## a shorted capacitor of wurtzite AlN (0001) between Al(111) electrodes, 8 cation planes thick, fcc Al strained to fit the film, abrupt single-domain model, polarized from bottom to top, with one N vacancy in the layer of cation plane 4 from the bottom, one per 58 Å², neutral cell
PBEsol with a finer k-mesh on r²SCAN+rVV10 geometries results
remark: not checked against measurements; an electrode reconstructed
formation energy of a vacancy with respect to N2 at 0 K, without correction: 5.28 eV

## wurtzite-type AlN(0001) capacitor with O-terminated RuO2(101) electrodes at zero bias, 8 cation planes thick, rutile RuO2 strained to fit the film, single domain, polarized from bottom to top, with one N vacancy in the outermost layer at the top interface, one per 50 Å², neutral cell
PBEsol with a finer k-mesh on r²SCAN+rVV10 geometries results
remark: not checked against measurements; an electrode reconstructed
formation energy of a vacancy with respect to N2 at 0 K, without correction: 3.83 eV

## short-circuited MIM structure (insulator: wurtzite AlN(0001), electrodes: RhAl(110)), 8 cation planes thick, CsCl-type RhAl strained to fit the film, abrupt single-domain model, polarized from bottom to top, with one N vacancy in the outermost layer at the bottom interface, one per 83 Å², neutral cell
r²SCAN+rVV10 results
remark: not checked against measurements; the electrode is strained by up to 6.4%; an electrode reconstructed
formation energy of a vacancy with respect to N2 at 0 K, without correction: 2.66 eV
excess Bader electron count due to the defect, summed over the bottom electrode's own atoms: 1.63
defect-induced change in total Bader electron population of the top electrode's host atoms: 0.01

## polar orthorhombic Hf0.5Zr0.5O2(111) thin film (space group Pca2_1) with platinum (111) top and bottom electrodes shorted together, 6 cation planes thick, ordered alloy, fcc Pt strained to fit the film, abrupt single-domain model, polarization counted from cubic fluorite, polarized from bottom to top, with one O vacancy just under cation plane 2 from the bottom (by its place in the cubic fluorite), on a site that is fourfold in the bulk, one per 45 Å², neutral cell
RPBE on r²SCAN+rVV10 geometries results
remark: not checked against measurements; an electrode reconstructed; includes a local reversal of the film's polarization
formation energy of a vacancy with respect to O2 at 0 K, without correction: 3.27 eV

## short-circuited W(110)/wurtzite AlN(0001)/W(110) capacitor, 8 cation planes thick, bcc W strained to fit the film, abrupt single-domain model, polarized from bottom to top, with one N vacancy in the layer of cation plane 5 from the bottom, one per 42 Å², neutral cell
LDA on r²SCAN+rVV10 geometries results
remark: not checked against measurements
formation energy of a vacancy with respect to N2 at 0 K, without correction: 5.83 eV

## zero-bias MIM junction of FE ZrO2(111) (Pca2_1) with Ru(0001) on both sides, 6 cation planes thick, hcp Ru strained to fit the film, abrupt single-domain model, polarization counted from cubic fluorite, polarized from bottom to top, with one O vacancy just under cation plane 3 from the bottom (by its place in the cubic fluorite), on a site that is fourfold in the bulk, one per 46 Å², neutral cell
LDA on r²SCAN+rVV10 geometries results
remark: not checked against measurements
formation energy of a vacancy with respect to O2 at 0 K, without correction: 6.39 eV

## a shorted capacitor of wurtzite Al0.67Sc0.33N (0001) between Pt(111) electrodes, 8 cation planes thick, ordered alloy with zigzag chains of the rarer cation, fcc Pt strained to fit the film, abrupt single-domain model, polarized from bottom to top, with one N vacancy in the layer of cation plane 2 from the bottom, one per 55 Å², neutral cell
PBEsol on r²SCAN+rVV10 geometries results
remark: not checked against measurements
formation energy of a vacancy with respect to N2 at 0 K, without correction: 3.24 eV